{"compound": "single copper adatom on platinum (111) subjected to 3% in-plane biaxial compression", "method": "r2SCAN+rVV10", "remark": "the program warned about an electronic state", "minimum adatom–Pt distance at the TS of the lowest-barrier hop [Å]": 2.41, "transition-state height above the clean surface's topmost atom, for the lowest-barrier hop [Å]": 1.90, "net atomic charge from Bader analysis at the saddle of the easiest hop [e]": 0.42, "abs(ms) of the adatom from Hirshfeld partitioning, saddle point of the lowest-barrier hop [μ_B]": 0.00}